β-trisilicon tetranitride (P63/m), zirconium-for-silicon substitution (ZrSi)
functional: DD-RSH-CAM
remark: this charge state isn't settled
distance from the Zr atom to its nearest neighbour, N (charge -2): 2.01 Å
displacement of the Zr atom from the lattice site (charge -2): 0.34 Å
distance from the Zr atom to its nearest neighbour, N (charge -4): 1.90 Å
displacement of the Zr atom from the lattice site (charge -4): 0.59 Å

ordered In0.125Al0.875N (Cm), zirconium-for-aluminum substitution (ZrAl), alloy with ordered site occupancy, 4b crystallographic site with 4 adjacent nitrogen atoms, 1.90 Å away on average
functional: DD-RSH-CAM
distance from the Zr atom to its nearest neighbour, N (charge +1): 2.02 Å
displacement of the Zr atom from the lattice site (charge +1): 0.07 Å
distance from the Zr atom to its nearest neighbour, N (charge 0): 2.05 Å
displacement of the Zr atom from the lattice site (charge 0): 0.22 Å

ordered Sc0.125Al0.875N (Cm), zirconium-for-scandium substitution (ZrSc), ordered alloy
functional: r2SCAN meta-GGA
remark: this charge state isn't settled
distance from the Zr atom to its nearest neighbour, N (charge 0): 2.03 Å
displacement of the Zr atom from the lattice site (charge 0): 0.15 Å

wurtzite indium mononitride, zirconium-for-indium substitution (ZrIn)
functional: DD-RSH-CAM
distance from the Zr atom to its nearest neighbour, N (charge +1): 2.07 Å
displacement of the Zr atom from the lattice site (charge +1): 0.02 Å

YAl3N4 (Cm), zirconium-for-yttrium substitution (ZrY), ordered alloy
functional: DD-RSH-CAM
distance from the Zr atom to its nearest neighbour, N (charge +1): 1.99 Å
displacement of the Zr atom from the lattice site (charge +1): 0.01 Å